DFT results

[r2SCAN+rVV10] methylated silica glass (SiCOH) with three Si atoms for every two methyl groups (simulation cell Si₂₇C₁₈O₄₅H₅₄), reaction Si-O + H2O → Si-OH + H-O of one molecule with one Si-O bond, at a single typical bond 1.61 Å long, where the attacked silicon has 4 Si–O bonds and the leaving oxygen has 2 O–Si bonds 145° apart, ahead of the molecule's arrival (remark: the glass is a bond-switching model): Bader effective charge of the Si being attacked = 3.27 e, q_Bader(leaving O) = -1.64 e